Calculated properties

crystal; system; functional; remark; result
OH-terminated amorphous SiO2 (restructured, HCl uptake of 1.4 molecules nm⁻²); simulation cell with a 1.45 nm² cross-section parallel to the surface; r2SCAN+rVV10; "a rebuilt layer, which a real surface needn't reach; one patch of a glass that a learned potential made"; "avg. Bader partial charge prior to modification, surface O binding 1 added H -1.68 e; mean Bader charge of surface O bonded to 1 added H, after modification -1.45 e; initial mean bond distance to back-bonded Si neighbors, intact bonds, for surface O that takes up 1 added H 1.626 Å; final mean length of surviving O–Si back bonds at surface O coordinated by 1 added H 1.638 Å"
Si0.5Ge0.5(100)-(2×1), with one H on each dimer atom, after adsorbing 3.3 HF per nm²; 1.23 nm² cell; r2SCAN+rVV10; "a rebuilt layer, which a real surface needn't reach; one random arrangement of the alloy"; "avg. Bader partial charge prior to modification, surface Ge binding 1 added H 0.09 e; mean Bader charge of surface Ge bonded to 1 added H, after modification 0.46 e; mean length of the intact back bonds to Ge, Si before the modification (surface Ge bonded to 1 H of the added atoms) 2.412 Å; mean length of the intact back bonds to Ge, Si after the modification (surface Ge bonded to 1 H of the added atoms) 2.387 Å"
Si(100)-(2×1), with one H on each dimer atom, after replacing 1.7 H per nm² by Br; 1.18 nm² cell; r2SCAN+rVV10; -; "avg. Bader partial charge prior to modification, surface Si binding 1 added Br 0.68 e; mean Bader charge of surface Si bonded to 1 added Br, after modification 0.51 e; dbb(Si–Si), mean over intact back bonds, before modification, surface Si bonded to 1 added Br 2.373 Å; mean Si–Si back-bond length after modification, intact back bonds of surface Si bonded to 1 added Br 2.372 Å"
fluorinated m-ZrO2(001), 7.5 bridging F nm⁻², after an uptake of 0.9 HF nm⁻²; simulation cell with a 1.07 nm² cross-section parallel to the surface; r2SCAN+rVV10; -; "avg. Bader partial charge prior to modification, surface Zr binding 1 added F 2.69 e; mean Bader charge of surface Zr bonded to 1 added F, after modification 2.77 e; avg. length of intact Zr–F/Zr–O back bonds, before modification, surface Zr binding 1 added F 2.087 Å; modified-surface average length of uncleaved back bonds to fluorine and oxygen, for surface zirconium bound to 1 of the introduced fluorine atoms 2.166 Å"
MgO(100), starting from the clean surface, with 5.7 O per nm² each exchanged for 2 Br; simulation cell with a 1.41 nm² cross-section parallel to the surface; r2SCAN+rVV10; a rebuilt layer, which a real surface needn't reach; "avg. Bader partial charge prior to modification, surface Mg binding 1 added Br 1.74 e; mean Bader charge of surface Mg bonded to 1 added Br, after modification 1.73 e; initial mean bond distance to back-bonded O neighbors, intact bonds, for surface Mg that takes up 1 added Br 2.098 Å; final mean length of surviving Mg–O back bonds at surface Mg coordinated by 1 added Br 2.057 Å"
copper (111) surface, bare before adsorption, with 18.2 × 10¹⁴ Br atoms/cm² adsorbed; simulation cell with a 0.66 nm² cross-section parallel to the surface; r2SCAN+rVV10; a rebuilt layer, which a real surface needn't reach; "average Bader atomic charge before the modification, for lifted surface Cu bonded to 3 of the added Br -0.03 e; ⟨q_Bader⟩ after modification, lifted surface Cu bonded to 3 added Br 0.62 e; mean Cu–Cu back-bond length before modification (intact bonds, lifted surface Cu bonded to 3 added Br) 2.517 Å; mean interatomic distance r(Cu–Cu) in the intact back bonds once the surface is modified, for a lifted surface Cu with 3 added Br attached 3.125 Å"
platinum (111) surface, bare before adsorption, with 1.2 × 10¹⁴ Br atoms/cm² adsorbed; simulation cell with a 0.80 nm² cross-section parallel to the surface; r2SCAN+rVV10; r2SCAN+rVV10's magnetism here may be an artefact; "avg. Bader partial charge prior to modification, surface Pt binding 1 added Br -0.06 e; mean Bader charge of surface Pt bonded to 1 added Br, after modification 0.01 e; dbb(Pt–Pt), mean over intact back bonds, before modification, surface Pt bonded to 1 added Br 2.782 Å; mean Pt–Pt back-bond length after modification, intact back bonds of surface Pt bonded to 1 added Br 2.814 Å"
bare AlN(10-10) following chlorine adsorption, 13.0 × 10¹⁴ cm⁻² Cl added; simulation cell with a 0.93 nm² cross-section parallel to the surface; r2SCAN+rVV10; a rebuilt layer, which a real surface needn't reach; "average Bader atomic charge before the modification, for lifted surface Al bonded to 3 of the added Cl 2.43 e; ⟨q_Bader⟩ after modification, lifted surface Al bonded to 3 added Cl 2.47 e; mean d(Al–N) of intact back bonds before modification (lifted surface Al bearing 3 added Cl) 1.760 Å; mean interatomic distance r(Al–N) in the modified structure for intact back bonds of outward-displaced surface Al coordinated by 3 added Cl 1.797 Å"